First-principles data

Q: What does HSE06 give for an oxygen vacancy defect next to hafnium on the silicon site in alpha-quartz silicon dioxide (charge -1, spin 1/2, about C1 symmetry, nucleus: O with 2 Si at 1.59 to 1.68 Å, 3.87 Å from the atom with the most spin) (remark: a lower, rearranged state exists)?
A: The spin-up minus spin-down p occupation in the atom's PAW sphere is 0.009 electrons.